compound  symmetry  theory  theoretical band gap [eV]
WRuP  Pnma, No. 62  DFT-PBE  0.0
CsSrI₂Cl  Pnma, No. 62  r²SCAN+rVV10  4.8